DFT results

| formula | case | method | remark | lower limit of log10 of the uptake rate on Cu(111) over that on SiOCH (150 °C) | lower limit of log10 of the uptake rate on Cu(111) over that on SiOCH (250 °C) | upper limit of log10 of the uptake rate on Cu(111) over that on SiOCH (150 °C) | upper limit of log10 of the uptake rate on Cu(111) over that on SiOCH (250 °C) |
|---|---|---|---|---|---|---|---|
| bare Cu(111) versus methylated amorphous SiO2 (a model of SiOCH), with 2.8 Si-CH3 and 1.4 OH per nm² | initial uptake of AlCl3 after the inhibitor butanethiol (100 Pa; a layer with a one-molecule gap in each cell wherever it stays), precursor at 10 Pa | transition-state theory on optB88-vdW//r2SCAN+rVV10 (no better than guessing on published processes) | r2SCAN+rVV10 missed its lab check on sticking probabilities; first steps on ideal surfaces, not a film's selectivity; one patch of a glass that a learned potential made; the limits are for a further step that takes 1 s or no time; the slab may have a lower form; this approach missed its lab check on selectivity; uptake on Cu(111) is rough | -4.6 | -6.9 | -1.5 | -2.0 |